{"formula": "TaCu6Al5", "sg": "Cmmm", "case": "under biaxial strain of +2.4% in the (001) plane", "xc": "r²SCAN", "unit-cell edge length a [Å]": 4.170, "cell parameter along the b axis [Å]": 12.82, "length of lattice vector c [Å]": 6.039, "theoretical density [g/cm³]": 7.172, "average distance from each atom to its closest neighbor [Å]": 2.522, "distance from tantalum to the closest atom in its first coordination shell [Å]": 2.676}
{"formula": "thortveitite-type Sc2Ge2O7", "sg": "C2/m", "case": "at 9 GPa", "xc": "HSE", "atomic volume [Å³ per atom]": 11.8}
{"formula": "ordered Mg0.125Hg0.875S0.5Se0.5", "sg": "P3m1", "case": "under biaxial strain of +2.4% in the (11-20) plane", "xc": "N12", "atomic volume [Å³ per atom]": 27.8}
{"formula": "UPdSb2", "sg": "P4/nmm", "case": "under biaxial strain of +3% in the (001) plane", "xc": "HSE", "calculated energy gap [eV]": 0.00}
{"formula": "Cs2Ca2PAs", "sg": "P21/m", "xc": "HSE", "E − E(P4mm ordering) [meV/atom]": -0.604}
{"formula": "Ga2PSb", "sg": "Pmc21", "xc": "HSE", "theoretical density [g/cm³]": 4.990, "average distance from each atom to its closest neighbor [Å]": 2.443, "unit-cell edge length a [Å]": 4.080, "cell parameter along the b axis [Å]": 7.083, "length of lattice vector c [Å]": 6.729, "mean Ga-site bond distance (CN = 4) [Å]": 2.513}
{"formula": "C2H6N10O2", "sg": "P-1", "case": "under biaxial strain of +1% in the (001) plane", "xc": "rVV10", "remark": "doubtful", "average electron effective mass [m0]": 4.57}
{"formula": "CsBe4Bi3", "sg": "P4/mmm", "xc": "SevenNet-0 (machine-learned potential)", "remark": "without LO-TO splitting", "highest Γ-point phonon frequency [1/cm]": 381}